harmonic transition-state theory on r2SCAN+rVV10//rev-vdW-DF2 gives *Si$_2$H$_6$ → *SiH$_3$SiH$_2$ + *H on Mo(110) predosed with chlorine to 5.3 atoms nm⁻² (cell cross-section 1.12 nm^2) (remark: the same calculation in rev-vdW-DF2 missed its lab check on clean surfaces' barriers) a log10 γ (reaction probability per gas-phase collision with the surface, no blocking by the layer, 300 °C) of 0.0.

harmonic transition-state theory on r2SCAN+rVV10//rev-vdW-DF2 predicts that the reaction ZnCl2* → ZnCl* + Cl* on Rh(111) precovered with 11.9 Zn per nm² (1.01 nm² cell) (remark: the same calculation in rev-vdW-DF2 missed its lab check on clean surfaces' barriers; the surface itself rearranges; the slab's lower magnetic state isn't used) has a log₁₀ of the surface reaction probability per collision from the gas phase at 300 °C of 0.0.

harmonic transition-state theory on r2SCAN+rVV10//rev-vdW-DF2 gives the reaction Ru(Me-amd)2(CO)2* → Ru(Me-amd)2(CO)* + CO* on Ru(0001) precovered with 10.1 H per nm² (1.59 nm² cell, Me-amd: N,N'-dimethylacetamidinate) (remark: the same calculation in rev-vdW-DF2 missed its lab check on clean surfaces' barriers; the search may have missed a lower arrangement of the layer; any barrier to entering the layer is left out; may be too fast, as any rise to the separated fragments isn't counted) a log10 γ (reaction probability per gas-phase collision with the surface, no blocking by the layer, 300 °C) of 0.0.

harmonic transition-state theory on r2SCAN+rVV10//rev-vdW-DF2 predicts that the reaction SiH3N(CH3)2* → SiH2N(CH3)2* + H* on Si-terminated tetragonal MoSi2(112) precovered with 12.1 O per nm² (1.24 nm² cell) (remark: the same calculation in rev-vdW-DF2 missed its lab check on clean surfaces' barriers; the layer has a lower arrangement that the search missed; the surface itself rearranges; may include a further rebuilding of the surface; any barrier to entering the layer is left out; may be too fast, as any rise to the separated fragments isn't counted) has a log10 γ (reaction probability per gas-phase collision with the surface, no blocking by the layer, 300 °C) of -5.3.

harmonic transition-state theory on rev-vdW-DF2 predicts that the reaction Ir(acac)3* → Ir(CH3C(O)CC(CH3)O)(acac)2* + H* on Ir(111) precovered with 1.2 acac per nm² (1.61 nm² cell, acac: acetylacetonate) (remark: this method missed its lab check on clean surfaces' barriers; any barrier to entering the layer is left out; may be too fast, as any rise to the separated fragments isn't counted) has a log10 γ (reaction probability per gas-phase collision with the surface, no blocking by the layer, 300 °C) of 0.0.